We ran harmonic transition-state theory on RPBE//rev-vdW-DF2 on Rh(hfac)(CO)2* → Rh(CO)2* + hfac* on the Rh(100) surface (hfac: hexafluoroacetylacetonate) (remark: the saddle has no imaginary mode on a rigid slab; the barrier may be too low, as DFT didn't follow the whole path) and found that its lg(k_fwd/s⁻¹) at 200 °C is 4.2, its lg(k_fwd/s⁻¹) at 300 °C is 5.8, its lg(k_fwd/s⁻¹) at 400 °C is 7.0, its log10 k_b (s⁻¹ per site, unit coverages) at 300 °C is 3.5 and its log10 of the reactive sticking probability at 300 °C is -1.6.